[r2SCAN meta-GGA] crystalline HfTiC2 in contact with a-HfO2, with 4.5 interfacial O atoms per nm² (remark: a learned potential made the glass; this method failed its lab check): EWF = 3.578 eV
[r2SCAN meta-GGA] Sn3Ni in contact with a-ZrO2 (remark: a learned potential made the glass; this method failed a lab check: effective work function on HfO₂): EWF = 4.288 eV
[r2SCAN meta-GGA] crystalline Ta3Ni in contact with a-HfO2, with 7 interfacial O atoms per nm² (remark: a learned potential made the glass; this method failed its lab check): EWF = 4.007 eV
[r2SCAN meta-GGA] Re3Bi in contact with a-ZrO2 (remark: a learned potential made the glass; this method failed a lab check: effective work function on HfO₂): EWF = 4.426 eV
[r2SCAN meta-GGA] Mo3Pb in contact with a-HfO2 (remark: a learned potential made the glass; this method failed a lab check: effective work function on HfO₂): EWF = 4.252 eV
[r2SCAN meta-GGA] Ga3Ta on amorphous Al2O3 (remark: a learned potential made the glass; this method failed a lab check: effective work function on HfO₂): EWF = 3.940 eV
[r2SCAN meta-GGA] Mn3La on amorphous ZrO2 (remark: a learned potential made the glass; this method failed a lab check: effective work function on HfO₂): EWF = 3.553 eV
[r2SCAN meta-GGA] crystalline Ti3NbN4 in contact with a-Al2O3, with 2 interfacial O atoms per nm² (remark: a learned potential made the glass; this method failed its lab check): EWF = 4.474 eV
[r2SCAN meta-GGA] largely disordered PdSc in contact with a-HfSiO4 (remark: a learned potential made the glass; this method failed its lab check): EWF = 3.676 eV
[r2SCAN meta-GGA] Zr3Co on amorphous SiO2 (remark: a learned potential made the glass): EWF = 3.586 eV, work function of the separated electrode = 3.238 eV, W_sep (unrelaxed) = 2.814 J/m²
[r2SCAN meta-GGA] largely disordered AuLu on amorphous Al2O3 with 2 O/nm² between them (remark: a learned potential made the glass; this method failed its lab check): EWF = 3.216 eV
[r2SCAN meta-GGA] crystalline Mo3YC4 in contact with a-ZrO2, with 4.5 interfacial O atoms per nm² (remark: a learned potential made the glass; this method failed its lab check): EWF = 3.932 eV
[r2SCAN meta-GGA] largely disordered Zn3Cd in contact with a-HfO2 (remark: a learned potential made the glass; this method failed its lab check): EWF = 3.935 eV
[r2SCAN meta-GGA] Ta3Ir in contact with a-HfO2 (remark: a learned potential made the glass; this method failed a lab check: effective work function on HfO₂): EWF = 3.765 eV
[r2SCAN meta-GGA] Zr3Pb in contact with a-ZrO2 (remark: a learned potential made the glass; this method failed a lab check: effective work function on HfO₂): EWF = 3.708 eV
[r2SCAN meta-GGA] Co3Zr in contact with a-SiO2 (remark: a learned potential made the glass): EWF = 3.885 eV, work function of the separated electrode = 3.444 eV
[r2SCAN meta-GGA] crystalline TaTiC2 in contact with a-HfO2 (remark: a learned potential made the glass; this method failed its lab check): EWF = 3.966 eV
[r2SCAN meta-GGA] platinum in contact with a-ZrO2 (remark: a learned potential made the glass; this method failed a lab check: effective work function on HfO₂): EWF = 5.087 eV
[r2SCAN meta-GGA] crystalline MoNbC2 in contact with a-Al2O3, with 2 interfacial O atoms per nm² (remark: a learned potential made the glass; this method failed its lab check): EWF = 5.551 eV
[r2SCAN meta-GGA] crystalline PtTc in contact with a-HfO2, with 2 interfacial O atoms per nm² (remark: a learned potential made the glass; this method failed its lab check): EWF = 5.006 eV
[r2SCAN meta-GGA] HfPt on amorphous ZrO2 (remark: a learned potential made the glass; this method failed a lab check: effective work function on HfO₂): EWF = 3.747 eV
[r2SCAN meta-GGA] crystalline Al3Mg in contact with a-Al2O3, with 2 interfacial O atoms per nm² (remark: a learned potential made the glass; this method failed its lab check): EWF = 3.190 eV
[r2SCAN meta-GGA] largely disordered Ti3Ni in contact with a-ZrO2 (remark: a learned potential made the glass; this method failed its lab check): EWF = 3.610 eV
[r2SCAN meta-GGA] CrHf in contact with a-HfSiO4 (remark: a learned potential made the glass; this method failed a lab check: effective work function on HfO₂): EWF = 3.930 eV
[r2SCAN meta-GGA] largely disordered Tl on amorphous HfO2 with 4.5 O/nm² between them (remark: a learned potential made the glass; this method failed its lab check): EWF = 4.964 eV
[r2SCAN meta-GGA] crystalline Ir3Ti on amorphous Al2O3 (remark: a learned potential made the glass; this method failed its lab check): EWF = 4.888 eV
[r2SCAN meta-GGA] Mo3Hf in contact with a-HfO2 (remark: a learned potential made the glass; this method failed a lab check: effective work function on HfO₂): EWF = 3.700 eV
[r2SCAN meta-GGA] Ni3Sb in contact with a-Al2O3 (remark: a learned potential made the glass; this method failed a lab check: effective work function on HfO₂): EWF = 4.348 eV
[r2SCAN meta-GGA] crystalline Zr3TaC4 on amorphous Al2O3 with 4.5 O/nm² between them (remark: a learned potential made the glass; this method failed its lab check): EWF = 3.579 eV
[r2SCAN meta-GGA] largely disordered SrZr in contact with a-Al2O3, with 2 interfacial O atoms per nm² (remark: a learned potential made the glass; this method failed its lab check): EWF = 3.295 eV
[r2SCAN meta-GGA] Cu3Bi in contact with a-ZrO2 (remark: a learned potential made the glass; this method failed a lab check: effective work function on HfO₂): EWF = 4.230 eV
[r2SCAN meta-GGA] crystalline Pd3W in contact with a-HfO2, with 7 interfacial O atoms per nm² (remark: a learned potential made the glass; this method failed its lab check): EWF = 6.102 eV